Simulation summary

According to r2SCAN+rVV10, monoclinic RuSbS in P2<sub>1</sub>/c, No. 14 has a density ρ of 7.70 g cm⁻³, an E<sub>hull</sub> (compound itself excluded from the hull) of -36 meV/atom and an atomisation energy per atom of 4.74 eV per atom. In experiments on RuSbS (P21/c), the density is 7.76 g/cm³ (arsenopyrite type, 298 K, X-ray density).
At the r2SCAN+rVV10 level, triclinic NiSi<sub>2</sub>Se<sub>5</sub>F in P-1, No. 2 shows a density ρ of 3.93 g cm⁻³, an E<sub>hull</sub> (compound itself excluded from the hull) of 136 meV/atom, an atomisation energy per atom of 3.95 eV per atom and a DOS at the Fermi level of 0.14 per eV per atom.
At the PBEsol level, Ta4Re3C4 in I4/mmm shows a density ρ of 16.71 g cm⁻³, an E<sub>hull</sub> (compound itself excluded from the hull) of 66 meV/atom and a DOS at the Fermi level of 0.35 per eV per atom.
At the r²SCAN level, monoclinic BaBiSnF<sub>7</sub> in P2<sub>1</sub>/c, No. 14 shows a density ρ of 5.99 g cm⁻³, an E<sub>hull</sub> (compound itself excluded from the hull) of 13 meV/atom and an atomisation energy per atom of 4.41 eV per atom.
At the r²SCAN level, tetragonal W<sub>2</sub>B in I4/mcm, No. 140 shows a density ρ of 17.09 g cm⁻³, an atomisation energy per atom of 7.64 eV per atom and a DOS at the Fermi level of 0.539 per eV per atom. As measured, it has a density of 17.14 g/cm³ (γ, tetragonal).
According to r²SCAN, Cu2Ti2O5 in C2/m has a density ρ of 5.05 g cm⁻³, an E<sub>hull</sub> (compound itself excluded from the hull) of 243 meV/atom, an atomisation energy per atom of 5.63 eV per atom and a DOS at the Fermi level of 0.49 per eV per atom.
At the r²SCAN level, orthorhombic LaHfFe<sub>2</sub> in Pmmn, No. 59 shows a density ρ of 8.66 g cm⁻³, an E<sub>hull</sub> (compound itself excluded from the hull) of 354 meV/atom, an atomisation energy per atom of 4.74 eV per atom and a DOS at the Fermi level of 0.82 per eV per atom.
At the r2SCAN+rVV10 level, Mn2Sc2Se5 in R3m shows a density ρ of 4.74 g cm⁻³, an E<sub>hull</sub> (compound itself excluded from the hull) of 19 meV/atom and an atomisation energy per atom of 4.70 eV per atom.
According to r2SCAN+rVV10, monoclinic TeO in P2<sub>1</sub>, No. 4 has a density ρ of 5.97 g cm⁻³, an E<sub>hull</sub> (compound itself excluded from the hull) of 43 meV/atom and an atomisation energy per atom of 3.47 eV per atom. As measured, TeO (amorphous) has a density of 5.68 g/cm³.
According to r2SCAN+U, Fe3InGaO6 in P1 has a density ρ of 5.58 g cm⁻³ and an E<sub>hull</sub> (compound itself excluded from the hull) of 43 meV/atom.
At the r²SCAN level, SrPrTc2O5N in I222 shows a density ρ of 6.96 g cm⁻³ and an E<sub>hull</sub> (compound itself excluded from the hull) of 43 meV/atom.
At the r²SCAN level, rhombohedral TiMo<sub>6</sub>Se<sub>8</sub> in R-3, No. 148 shows a density ρ of 6.97 g cm⁻³, an E<sub>hull</sub> (compound itself excluded from the hull) of 71 meV/atom, an atomisation energy per atom of 4.56 eV per atom and a DOS at the Fermi level of 0.29 per eV per atom.
At the r²SCAN level, trigonal Ba<sub>2</sub>AgAu<sub>6</sub> in P31m, No. 157 shows a density ρ of 11.56 g cm⁻³, an E<sub>hull</sub> (compound itself excluded from the hull) of 41 meV/atom, an atomisation energy per atom of 3.59 eV per atom and a DOS at the Fermi level of 0.28 per eV per atom.
At the r²SCAN level, Y3Rh2Sb3 in I4/mmm shows a density ρ of 7.17 g cm⁻³, an E<sub>hull</sub> (compound itself excluded from the hull) of 80 meV/atom, an atomisation energy per atom of 4.97 eV per atom and a DOS at the Fermi level of 0.30 per eV per atom.
At the r²SCAN level, triclinic Ba<sub>3</sub>YWAs<sub>5</sub> in P-1, No. 2 shows a density ρ of 5.62 g cm⁻³, an E<sub>hull</sub> (compound itself excluded from the hull) of 54 meV/atom and an atomisation energy per atom of 4.41 eV per atom.
According to r2SCAN+U, monoclinic SrMn<sub>3</sub>O<sub>4</sub> in Cm, No. 8 has a density ρ of 4.78 g cm⁻³ and an E<sub>hull</sub> (compound itself excluded from the hull) of 55 meV/atom.
At the r²SCAN level, orthorhombic TiCu<sub>3</sub>Si<sub>3</sub> in Amm2, No. 38 shows a density ρ of 6.03 g cm⁻³, an E<sub>hull</sub> (compound itself excluded from the hull) of 36 meV/atom, an atomisation energy per atom of 4.58 eV per atom and a DOS at the Fermi level of 0.33 per eV per atom.
According to r²SCAN, monoclinic CuNbO<sub>4</sub> in P2<sub>1</sub>/c, No. 14 has a density ρ of 4.78 g cm⁻³, an E<sub>hull</sub> (compound itself excluded from the hull) of 68 meV/atom and an atomisation energy per atom of 5.49 eV per atom.
According to r2SCAN+rVV10, orthorhombic PdGeAs<sub>2</sub> in P2<sub>1</sub>2<sub>1</sub>2<sub>1</sub>, No. 19 has a density ρ of 7.28 g cm⁻³, an E<sub>hull</sub> (compound itself excluded from the hull) of 7 meV/atom, an atomisation energy per atom of 3.92 eV per atom and a DOS at the Fermi level of 0.05 per eV per atom.
At the r²SCAN level, cubic KNaTc<sub>2</sub>O<sub>6</sub> in Fm-3m, No. 225 shows a density ρ of 5.15 g cm⁻³, an E<sub>hull</sub> (compound itself excluded from the hull) of 23 meV/atom, an atomisation energy per atom of 4.93 eV per atom and a DOS at the Fermi level of 0.43 per eV per atom.
According to vdW-DF3-opt2, GeSbTe in P-3m1 has a density ρ of 6.15 g cm⁻³, an E<sub>hull</sub> (compound itself excluded from the hull) of 24 meV/atom and a DOS at the Fermi level of 0.08 per eV per atom.
At the r2SCAN+rVV10 level, monoclinic Zn<sub>2</sub>Ga<sub>2</sub>Se<sub>5</sub> in Pm, No. 6 (no spin) shows a density ρ of 5.33 g cm⁻³ and an atomisation energy per atom of 3.26 eV per atom.
At the r²SCAN level, cubic Ti<sub>3</sub>MnO in Pm-3m, No. 221 shows a density ρ of 5.18 g cm⁻³, an E<sub>hull</sub> (compound itself excluded from the hull) of 36 meV/atom, an atomisation energy per atom of 5.23 eV per atom and a DOS at the Fermi level of 0.81 per eV per atom.
According to r²SCAN, hexagonal ScIr<sub>2</sub> in P6<sub>3</sub>/mmc, No. 194 has a density ρ of 14.39 g cm⁻³, an E<sub>hull</sub> (compound itself excluded from the hull) of -35 meV/atom, an atomisation energy per atom of 6.94 eV per atom and a DOS at the Fermi level of 0.34 per eV per atom.